{"formula": "PdCu4", "sg": "C2/m", "case": "(010) surface, 7.3 Å film", "xc": "DFT-LDA", "electron work function [eV]": 4.96}
{"formula": "(100) tetragonal Cu2 Mg1 Y2 surface", "sg": "P4/mbm, No. 127", "case": "3.8 Å film", "xc": "r²SCAN+SOC", "electron work function [eV]": 3.03}
{"formula": "(111) cubic B1 Nb2 Ru6 surface", "sg": "Fm-3m, No. 225", "case": "13.6 Å film", "xc": "r²SCAN", "electron work function [eV]": 4.98}
{"formula": "(110) tetragonal Ni4 Ru1 surface", "sg": "I4/m, No. 87", "case": "7.9 Å film", "xc": "DFT-LDA", "electron work function [eV]": 4.59}
{"formula": "CuIn6Sb2", "sg": "P-62m", "case": "(10-10) surface, 6.8 Å film", "xc": "GGA-PBEsol", "electron work function [eV]": 4.19}
{"formula": "(100) tetragonal Pt4 Rh4 Ru1 surface", "sg": "I4/mmm, No. 139", "case": "16.3 Å film", "xc": "r²SCAN+SOC", "electron work function [eV]": 4.79}
{"formula": "Mg3PdZn", "sg": "C2/m", "case": "(001) surface, 11.3 Å film", "xc": "GGA-PBEsol", "electron work function [eV]": 3.67}
{"formula": "(110) tetragonal Pt3 Zn2 surface", "sg": "P4/mmm, No. 123", "case": "4.0 Å film", "xc": "r²SCAN", "electron work function [eV]": 5.20}
{"formula": "(11-20) rhombohedral Al3 Pt4 Sc1 surface", "sg": "R-3m, No. 166", "case": "6.4 Å film", "xc": "HSE", "electron work function [eV]": 4.52}
{"formula": "(101) tetragonal Al1 Sb2 Ti5 surface", "sg": "I4/mcm, No. 140", "case": "4.6 Å film", "xc": "vdW-DF-cx", "electron work function [eV]": 3.70}
{"formula": "(100) tetragonal In1 Pd2 Si1 Sr1 surface", "sg": "P4/nmm, No. 129", "case": "4.3 Å film", "xc": "r²SCAN", "remark": "doubtful", "electron work function [eV]": 3.33}
{"formula": "(110) tetragonal Al1 Si1 Y1 surface", "sg": "I4₁md, No. 109", "case": "4.3 Å film", "xc": "r²SCAN", "electron work function [eV]": 3.78}